DFT results

Q: What does r²SCAN on HSE06 geometries give for Hf on Al's site next to a vacancy of Al in α-Al2O3 (R-3c) (charge 0, spin 1, about C1 symmetry, nucleus: O with 4 Al at 1.85 to 2.10 Å, 5.55 Å from the atom with the most spin)?
A: The ¹⁷O nuclear quadrupole coupling e²Qq/h is 3.43 MHz and the net spin within the atom's Voronoi cell is 0.149 electrons.

Q: What does r²SCAN on HSE06 geometries give for a silicon substitutional on hafnium next to a zirconium substitutional on hafnium in monoclinic HfO2 (charge +1, spin 1/2, about C1 symmetry, nucleus: O with 1 Si at 1.78 Å, 1 Hf at 2.39 Å and 1 Zr at 2.52 Å, 2.18 Å from the atom with the most spin)?
A: The ¹⁷O nuclear quadrupole coupling e²Qq/h is 6.96 MHz and the net spin within the atom's Voronoi cell is 0.434 electrons.